NdOF (F-43m) / r2SCAN+rVV10 (remark: 4f moments left out) / net moment 0.00 μB/atom